- TiNbW2Co8 in P3m1, biaxially strained by +0.75% in the (11-20) plane: GGA-PBEsol volume 11.9 Å³/atom